DFT results

SevenNet-0 (machine-learned potential) run on ordered Sn₀.₅Si₀.₅C (P4̄m2) finished: lowest Γ-point phonon frequency excluding acoustic modes (imaginary reported as negative) = 235.4 cm⁻¹
PET-OMAD-S (machine-learned potential) run on ZrMoO₄F₂ (Pmmm) finished: lowest Γ-point phonon frequency excluding acoustic modes (imaginary reported as negative) = -302.5 cm⁻¹
MACE-MPA-0 (machine-learned potential) run on Cd₂AgBiO₄ (Pmc2₁) finished: lowest Γ-point phonon frequency excluding acoustic modes (imaginary reported as negative) = -29.14 cm⁻¹
PET-OMat-S (machine-learned potential) run on ordered Nb₀.₅Ta₀.₅WMo₂ (R3̄m) finished: lowest Γ-point phonon frequency excluding acoustic modes (imaginary reported as negative) = 126.4 cm⁻¹
SevenNet-0 (machine-learned potential) run on In8Te3Se2S3 (P4mm) finished: lowest Γ-point phonon frequency excluding acoustic modes (imaginary reported as negative) = -68.85 cm⁻¹
GGA-PBEsol run on LaScInN₃ (Imm2), on the lattice of YScInN3 finished: lowest Γ-point phonon frequency excluding acoustic modes (imaginary reported as negative) = 101.6 cm⁻¹
GGA-PBEsol run on ordered InGa₀.₅Al₀.₅O₃ (P6̄m2), +0.75% uniaxial strain along [0001] finished: lowest Γ-point phonon frequency excluding acoustic modes (imaginary reported as negative) = 86.39 cm⁻¹, average ε∞ = 4.243, directionally averaged long-wavelength refractive index = 2.060, extraordinary minus ordinary refractive index = -0.019
PET-MAD-S 1.6 (machine-learned potential) run on GaSn (I4̄m2) finished: lowest Γ-point phonon frequency excluding acoustic modes (imaginary reported as negative) = 51.81 cm⁻¹
r²SCAN run on B2 YZn (Pm3̄m), -1% biaxial strain in the (111) plane finished: lowest Γ-point phonon frequency excluding acoustic modes (imaginary reported as negative) = 146.0 cm⁻¹
GGA-PBE run on LiCa₄GaAs₄ (Cm), +1.6% uniaxial strain along [001] finished: lowest Γ-point phonon frequency excluding acoustic modes (imaginary reported as negative) = 77.89 cm⁻¹
Stillinger-Weber (force field) run on ordered CdSe₀.₅Te₀.₅ (P3m1), -0.5% biaxial strain in the (11-20) plane finished: lowest Γ-point phonon frequency excluding acoustic modes (imaginary reported as negative) = 62.65 cm⁻¹
GGA-PBEsol run on BaAuInAs₂ (P3m1), +1.5% uniaxial strain along [0001] finished: lowest Γ-point phonon frequency excluding acoustic modes (imaginary reported as negative) = 38.84 cm⁻¹
PET-MAD-S 1.6 (machine-learned potential) run on ordered Ge₀.₈₇₅Si₀.₁₂₅ (P3m1), +3% biaxial strain in the (0001) plane finished: lowest Γ-point phonon frequency excluding acoustic modes (imaginary reported as negative) = 50.72 cm⁻¹
PET-OMAD-S (machine-learned potential) run on TaSi₂CGe₂ (P3m1) finished: lowest Γ-point phonon frequency excluding acoustic modes (imaginary reported as negative) = 19.77 cm⁻¹
optB88-vdW run on PdNiZn2 (Pmmm) finished: lowest Γ-point phonon frequency excluding acoustic modes (imaginary reported as negative) = 120.7 cm⁻¹
GGA-PBE run on Sr₂ScNbO₆ (P4/mmm) finished: lowest Γ-point phonon frequency excluding acoustic modes (imaginary reported as negative) = -179.2 cm⁻¹
GGA-PBEsol run on GaAl₂PAs₂ (P3m1), at 2 GPa finished: lowest Γ-point phonon frequency excluding acoustic modes (imaginary reported as negative) = 59.37 cm⁻¹, average ε∞ = 10.09
GFN1-xTB (tight binding) run on ordered InP₀.₅As₀.₅ (C2) finished: lowest Γ-point phonon frequency excluding acoustic modes (imaginary reported as negative) = 30.71 cm⁻¹
SevenNet-0 (machine-learned potential) run on Zn₂Ga₂O₅ (P6₃/mmc) finished: lowest Γ-point phonon frequency excluding acoustic modes (imaginary reported as negative) = 34.76 cm⁻¹
PET-OMat-S (machine-learned potential) run on wurtzite InN (P63mc), +1.2% biaxial strain in the (0001) plane finished: lowest Γ-point phonon frequency excluding acoustic modes (imaginary reported as negative) = 90.15 cm⁻¹
GGA-PBEsol run on InGaO₃ (R3c), +1.6% uniaxial strain along [11-20], other dimensions held finished: lowest Γ-point phonon frequency excluding acoustic modes (imaginary reported as negative) = 129.9 cm⁻¹
SevenNet-l3i5 (machine-learned potential) run on Hf₂TiC₃ (P3̄m1) finished: lowest Γ-point phonon frequency excluding acoustic modes (imaginary reported as negative) = 105.0 cm⁻¹
optB88-vdW run on ordered CoGa₀.₅Al₀.₅ (P4/mmm), -0.8% biaxial strain in the (100) plane finished: lowest Γ-point phonon frequency excluding acoustic modes (imaginary reported as negative) = 158.3 cm⁻¹
r²SCAN run on half-Heusler ScNiSb (F4̄3m) finished: lowest Γ-point phonon frequency excluding acoustic modes (imaginary reported as negative) = 199.2 cm⁻¹